{"compound": "MgP2O6", "space_group": "C2/m, No. 12", "method": "PET-MAD-S 1.6 (machine-learned potential)", "highest zone-center phonon frequency of the computed cell [cm^-1]": 1281}
{"compound": "ordered PbSe0.25S0.75", "space_group": "Pm-3m, No. 221", "method": "PBE", "highest zone-center phonon frequency of the computed cell [cm^-1]": 118.6, "mixing enthalpy with respect to Fm-3m PbS and Fm-3m PbSe [meV per atom]": 10.76}